Within DFT-r2SCAN, MgZr3N4 (P63/mmc) is found to have a V/N of 12 Å^3/atom.

Ni(BF4)F (I-4, tetragonal) was studied in r2SCAN+U+rVV10, where its incompressibility equals 30 GPa.